Task: estimate the r2SCAN+rVV10//rev-vdW-DF2 result for the reaction CCH2CH2CCCHCHC* + O* → CCHCH2CCCHCHC* + OH* on the Ru(0001) surface (remark: not checked against measurements).
Answer: reaction energy at infinite separation of the adsorbed species 0.60 eV